Crystal	Symmetry	System	Functional	Remark	Transverse orbital magnetoresistance Δρ/ρ (averaged over three axes, with field times mean free path at 100 T nm) [%]	Transverse orbital magnetoresistance Δρ/ρ (averaged over three axes, with field times mean free path at 1000 T nm) [%]	Longitudinal orbital magnetoresistance Δρ/ρ (averaged over three axes, with field times mean free path at 100 T nm) [%]	Longitudinal orbital magnetoresistance Δρ/ρ (averaged over three axes, with field times mean free path at 1000 T nm) [%]
V5SiB2 T2 phase	-	r2SCAN-optimized geometry	LAK + Boltzmann transport with a constant mean free path	not checked against measurements	2.0	53	0.67	11
L21 Ni2CuSn	-	r2SCAN-optimized geometry	r2SCAN + Boltzmann transport with a constant mean free path	not checked against measurements; the lattice has imaginary phonons at 295 K in one or more functionals	0.60	16	0.14	4.7
CaCo2Si2	I4/mmm	r2SCAN-optimized geometry	LAK + Boltzmann transport with a constant mean free path	not checked against measurements	0.33	12	0.11	5.5
D019 WIr3	P63/mmc	r2SCAN structure	PBEsol + Boltzmann transport with a constant mean free path	not checked against measurements	0.88	28	0.23	5.4
LaIr4B4	P42/n	r2SCAN structure	r2SCAN + Boltzmann transport with a constant mean free path	not checked against measurements	2.1	51	1.1	29
ZrNiAl	P-62m	r2SCAN-optimized geometry	HSE06 + Boltzmann transport with a constant mean free path	not checked against measurements	0.49	22	0.27	15
SrAlGe	P-6m2	r2SCAN structure	HSE06 + Boltzmann transport with a constant mean free path	not checked against measurements; the lattice has imaginary phonons at 295 K in one or more functionals	0.48	23	0.24	12
Chevrel-phase TlMo6S8	-	r2SCAN-optimized geometry	LAK + Boltzmann transport with a constant mean free path	not checked against measurements	2.6	58	1.6	34
CaIn	I4/mmm	r2SCAN-optimized geometry	HSE06 + Boltzmann transport with a constant mean free path	not checked against measurements	1.5	33	0.81	13
KNb4O5F	P4/mmm	r2SCAN-optimized geometry	PBEsol + Boltzmann transport with a constant mean free path	not checked against measurements	0.88	31	0.12	1.6
HfPdGe	P21/m	r2SCAN structure, axes b < a < c	PBEsol + Boltzmann transport with a constant mean free path	not checked against measurements	3.2	82	1.8	29
Ta2Se	P4/nmm	r2SCAN-optimized geometry	r2SCAN + spin-orbit coupling + Boltzmann transport with a constant mean free path	not checked against measurements; without dispersion, so weakly bound layers or chains may lie too far apart	2.4	74	0.68	17